Computed values

compound; space group; case; method; valence band maximum below the vacuum level [eV]
ordered In0.5Al0.5N(11-20) surface; P3m1, #156; slab thickness = 8.3 Å; PBE; 5.28
NaNO2; Imm2; (010) surface, 5.4 Å film; PBEsol; 6.36